Sr₃Zn₃In in Cmcm, (001) surface, Sr termination above Zn by DFT (r2SCAN) => WF 2.28 eV
anti-Th3P4-type La₄Sb₃, (110) surface, La termination above Sb by r²SCAN+rVV10 => WF 3.00 eV
LaY₂Ni₉ in R3̄m, (0001) surface, a half-occupied layer of Ni termination above Y by DFT (r2SCAN) => WF 3.08 eV
Sr₄Ca₃Mg in P4/mmm, (101) surface, Sr termination above Ca and Sr by DFT (r2SCAN) => WF 2.71 eV
Y₃GaC in Pm3̄m, (210) surface, YGa termination above Y₂C by DFT (r2SCAN) => WF 3.01 eV
La4Bi2O in I4/mmm, (101) surface, ending in La over Bi by r²SCAN+rVV10 => WF 2.75 eV
BaZn₂Si₂ in I4/mmm, (001) surface, a half-occupied layer of Ba termination above Si by DFT (r2SCAN) => WF 2.28 eV
Fe₂CuGe₂ in Pmma, (001) surface, Fe termination above Ge by DFT (r2SCAN) => WF 4.41 eV
MnGe in P213, (111) surface, ending in Mn over 3 Ge by DFT (r2SCAN) => WF 4.14 eV
NiB (nickel monoboride) in I4₁/amd, (110) surface, NiB termination above NiB by DFT (r2SCAN) => WF 5.35 eV
Ba₂Ag₄In₃Sn in P4̄m2, (001) surface, Ba termination above Ag by DFT (r2SCAN) => WF 2.01 eV
spinel copper thiochromite, (111) surface, a half-occupied layer of Cr termination above Cu by DFT (r2SCAN) => WF 4.85 eV